DFT results

LaGeSe3 [P21/c] by HSE → calculated E_gap 2.2 eV